Within OFR2, NbTi3Si2 in Fmm2, no. 42 is found to have a mean density of states in a window of roughly ±0.4 eV centred on EF of 0.595 states/eV per atom.